According to DFT (r2SCAN), As2 Hf6 Pb1 (P3, No. 143) has a theoretical bandgap of 0.0 eV. According to hybrid DFT (HSE06), Mo1 Os1 Ta2 (Fm-3m, No. 225) ((111) biaxial strain, ε = +3%) has a theoretical bandgap of 0.0 eV. According to vdW-DF-cx, Se4 Ti1 Zr1 (P2/m, No. 10) ((001) biaxial strain, ε = -3%) has a theoretical bandgap of 0.0 eV. According to hybrid DFT (HSE06), Cu1 Mg2 S4 Sc1 (Amm2, No. 38) has a theoretical bandgap of 1.6 eV. According to PBE0, O12 Sc6 Te1 (R-3, No. 148) (under 12 GPa) has a theoretical bandgap of 6.6 eV. At the hybrid DFT (HSE06) level, Ag1 Li1 O4 S1 (I-4, No. 82) shows a theoretical bandgap of 4.6 eV. According to hybrid DFT (HSE06), CmPd3 (Pm-3m, No. 221) (uniaxial [110] strain of +3%, laterally clamped) has a theoretical bandgap of 0.0 eV. At the DFT (LDA) level, Fe2 Ge3 Mn1 (Cmmm, No. 65) shows a theoretical bandgap of 0.0 eV. At the OFR2 level, Al1 Ca1 Ga1 Pd5 (Cmmm, No. 65) shows a theoretical bandgap of 0.0 eV. According to DFT (LDA), Cd1 Hg1 S1 Se1 (I-4m2, No. 119) has a theoretical bandgap of 0.0 eV. At the PBEsol+DMFT level, C2 Cr3 N5 Zr4 (R3m, No. 160) shows a theoretical bandgap of 0.0 eV. According to r2SCAN-L, NpMn2 (Fd-3m) has a theoretical bandgap of 0.0 eV.